formula, system, theory, remark, result
Mo(110) with one threefold-site O atom per two top-layer Mo atoms (2×1 periodicity), "C atom (in C2H5; bonded to 3 H and C) of reacted GaEt3 (split into C4H10Ga (on O) and C2H5 (on Mo)), adsorbed at an areal density of 0.89/nm²", RPBE ΔSCF on r2SCAN+rVV10 geometries, "its lab check passed, but had no case like this; other products may be lower", C 1s core-electron binding energy (CEBE) from EF on a scale anchored to one measured line 284.29 eV
amorphous Al2O3 bearing 7.2 OH groups per square nanometer, "C atom (in a molecule with no bond to the surface; bonded to H and 2 C; one of 2 alike) of intact adsorbed thiophene, adsorbed at an areal density of 0.90/nm²", r2SCAN ΔSCF on r2SCAN+rVV10 geometries, "its lab check passed, but had no case like this; one small patch, and a learned potential made the glass; the surface is metastable, as it has a lower form; a bond of the surface opens", BE(C 1s) relative to E_vac of the surface prior to adsorption (single-line experimental calibration) 289.60 eV
"dehydrated a-SiO2 (strained, exposed Si sites, 1.4 free OH nm⁻²)", "C atom (bonded to 3 H and Si; C-Si 1.85 Å) of intact adsorbed SiMe3(NMe2), adsorbed at an areal density of 0.69/nm²", r2SCAN ΔSCF on r2SCAN+rVV10 geometries, "its lab check passed, but had no case like this; one small patch, and a learned potential made the glass; the surface is metastable, as it has a lower form", BE(C 1s) relative to E_vac of the surface prior to adsorption (single-line experimental calibration) 289.83 eV
bare RuAl(110) surface, "C atom (bonded to 2 H, C and Al, and to Ru of the surface; C-C 1.53 Å, C-Al 2.01 Å, C-surface Ru 2.52 Å) of intact adsorbed AlEt3, adsorbed at an areal density of 1.00/nm²", PBEsol ΔSCF on r2SCAN+rVV10 geometries, "its lab check passed, but had no case like this", C 1s core-electron binding energy (CEBE) from EF on a scale anchored to one measured line 283.55 eV
gaseous pentaethoxotantalum (Ta(OEt)5), "C atom (bonded to 2 H, O and C; one of 5 alike), free molecule", PBEsol ΔSCF on r2SCAN+rVV10 geometries, "its lab check passed, but lacked some of these elements", "EB(C 1s) (E_vac = 0, calibrated to one experimental line) 291.67 eV; C 1s XPS peak shift in binding energy, referenced to C with 4 bonded H neighbours in CH4 vapour 0.83 eV"
bare NiAl(110) surface, "C atom (bonded to 2 H, C and Al, and to Al of the surface) of intact adsorbed AlEt3, adsorbed at an areal density of 1.08/nm²", RPBE ΔSCF on r2SCAN+rVV10 geometries, "its lab check passed, but had no case like this", C 1s core-electron binding energy (CEBE) from EF on a scale anchored to one measured line 283.58 eV
gaseous isobutene, "C atom (bonded to 3 H and C; one of 2 alike), free molecule", HSE06 ΔSCF on r2SCAN+rVV10 geometries, -, "EB(C 1s) (E_vac = 0, calibrated to one experimental line) 290.71 eV; C 1s XPS peak shift in binding energy, referenced to C with 4 bonded H neighbours in CH4 vapour -0.13 eV"
ruthenium (0001) bearing a complete H adlayer in the fcc positions, "C atom (in C4HF6; bonded to F and 2 C) of reacted hexafluorobutadiene (turned into C4HF6 (with H from the slab, on Ru)), adsorbed at an areal density of 0.99/nm²", r2SCAN ΔSCF on r2SCAN+rVV10 geometries, "its lab check passed, but had no case like this; other products may be lower", C 1s core-electron binding energy (CEBE) from EF on a scale anchored to one measured line 286.67 eV
gaseous acetic acid (AcOH), "C atom (bonded to 2 O and C), free molecule", HSE06 ΔSCF on r2SCAN+rVV10 geometries, -, "EB(C 1s) (E_vac = 0, calibrated to one experimental line) 295.48 eV; C 1s XPS peak shift in binding energy, referenced to C with 4 bonded H neighbours in CH4 vapour 4.64 eV"
amorphous InGaZnO4 bearing 6.9 OH groups per square nanometer, "C atom (in C10H14InO4; bonded to O and 2 C; one of 4 alike) of the adsorbed product of the step O-H* + In(acac)3 → O-In(acac)2* + Hacac, adsorbed at an areal density of 0.86/nm²", r2SCAN ΔSCF on r2SCAN+rVV10 geometries, "its lab check passed, but had no case like this; one small patch, and a learned potential made the glass; the surface is metastable, as it has a lower form; the product may have lower forms; less sure, as electrons probably drifted into a level that the hole pulls down", BE(C 1s) relative to E_vac of the surface prior to adsorption (single-line experimental calibration) 292.00 eV
gaseous dicobalt hexacarbonyl tert-butylacetylene (CCTBA), "C atom (bonded to 2 C and 2 Co), free molecule", r2SCAN ΔSCF on r2SCAN+rVV10 geometries, -, "EB(C 1s) (E_vac = 0, calibrated to one experimental line) 290.32 eV; C 1s XPS peak shift in binding energy, referenced to C with 4 bonded H neighbours in CH4 vapour -0.52 eV; initial-state contribution to the C 1s core-level shift relative to C bonded to 4 H in gas-phase CH4 1.98 eV; final-state relaxation contribution to the C 1s chemical shift from carbon bonded to 4 hydrogen atoms in the free CH4 molecule -2.50 eV"
"Si(111) with a full monolayer of H, one bound to each top Si atom", "C atom (in C2H5; bonded to 2 H and C, and to Si of the surface) of reacted C2H4 (turned into C2H5 (with H from the slab, on Si)), adsorbed at an areal density of 0.87/nm²", r2SCAN ΔSCF on r2SCAN+rVV10 geometries, other products may be lower, BE(C 1s) relative to E_vac of the surface prior to adsorption (single-line experimental calibration) 288.78 eV
"Ir(111), with a quarter layer of O in fcc hollows (2×2)", "C atom (bonded to 3 H and In; one of 3 alike) of intact adsorbed InMe3, coverage 0.98 per nm²", r2SCAN ΔSCF on r2SCAN+rVV10 geometries, "its lab check passed, but had no case like this; at best metastable, as a reacted form is lower", C 1s core-electron binding energy (CEBE) from EF on a scale anchored to one measured line 281.88 eV
"hydroxylated monoclinic HfO2(-111) surface (2.3 terminal OH/nm², 2.3 bridging OH/nm²)", "C atom (bonded to 2 H, C and Si) of intact adsorbed (3-aminopropyl)triethoxysilane, adsorbed at an areal density of 0.76/nm²", HSE06 ΔSCF on r2SCAN+rVV10 geometries, "its lab check passed, but had no case like this; partly dissociated, with a bond stretched by over 18%; a bond of the surface opens", BE(C 1s) relative to E_vac of the surface prior to adsorption (single-line experimental calibration) 288.76 eV
"gaseous N,N'-diisopropyl-N'',N''-dimethylguanidine (Hguan)", "C atom (bonded to 3 N), free molecule", r2SCAN ΔSCF on r2SCAN+rVV10 geometries, -, "EB(C 1s) (E_vac = 0, calibrated to one experimental line) 292.26 eV; C 1s XPS peak shift in binding energy, referenced to C with 4 bonded H neighbours in CH4 vapour 1.42 eV; initial-state contribution to the C 1s core-level shift relative to C bonded to 4 H in gas-phase CH4 2.70 eV; final-state relaxation contribution to the C 1s chemical shift from carbon bonded to 4 hydrogen atoms in the free CH4 molecule -1.28 eV"
"clean NiSi(010) (Pnma setting, b the shortest axis)", "C atom (in C2H6Al; bonded to 2 H and Al, and to Si of the surface) of reacted AlMe3 (split into C2H6Al (on Ni and Si) and CH3 (on Si)), adsorbed at an areal density of 0.89/nm²", RPBE ΔSCF on r2SCAN+rVV10 geometries, "its lab check passed, but had no case like this; the thin slab distorts; the surface is metastable, as it has a lower form; other products may be lower", C 1s core-electron binding energy (CEBE) from EF on a scale anchored to one measured line 282.47 eV